DFT results

With PBE0-D3(BJ), we obtain for gaseous GaMe2(NHEt) a dipole moment μ of 0.15 D, a HOMO energy level of -6.40 eV, a calculated E_LUMO − E_HOMO of 6.06 eV, an E_ZPVE of 404.5 kJ/mol, a standard molar entropy S°_m(298 K) of 424 J/(mol K) and a harmonic IR peak position of the most intense band of 1169 cm-1.